- tetragonal InZnAgTe$_{3}$ in I$\bar{4}$2d, #122: r2SCAN+rVV10 average volume per atom 31.7 A^3/atom
- orthorhombic Ir$_{2}$MgY$_{2}$ in Immm, #71: r2SCAN G 37 GPa, E 100 GPa
- NaSrHfSbO6 in F-43m: DD-RSH-CAM with spin-orbit coupling calculated energy band gap 7.03 eV
- orthorhombic Ti$_{2}$ZrO in Cmmm, #65: r2SCAN+rVV10 heat of formation -1.60 eV/atom
- tetragonal Al$_{3}$CuAs$_{2}$Te$_{2}$ (001) surface in P$\bar{4}$m2, #115: r2SCAN surface formation energy 0.37 J/m²
- Ga8Mg3N16PbSn4 in No. 119: r2SCANh average volume per atom 12.9 A^3/atom
- LiIn7Nb8F48 in R-3: r2SCAN average volume per atom 18.8 A^3/atom
- brannerite-type V$_{2}$MnO$_{6}$: r2SCAN+rVV10 B$_{0}$ 105 GPa
- tetragonal In$_{2}$CdGeN$_{4}$ in I$\bar{4}$2m, #121: r2SCAN average volume per atom 14.3 A^3/atom
- orthorhombic ordered Mg$_{0.8}$Zn$_{0.2}$Se in Cmc2$_{1}$, #36: r2SCAN+rVV10 G 18 GPa, E 50 GPa
- monoclinic Zr$_{8}$C$_{4}$O$_{3}$ in C2/m, #12: r2SCAN elongation of the equilibrium crystal habit 1.07, flatness of the crystal's equilibrium form 1.03, Wulff-shape surface energy Σγ_hkl A$_{hkl}$/ΣA_hkl 1.714 J/m², energy of formation of a 5 nm nanocrystal -1.514 eV/atom, Wadell sphericity of the Wulff polyhedron 0.85
- LiInTeSe in Cc: r2SCAN+rVV10 G 13 GPa, E 35 GPa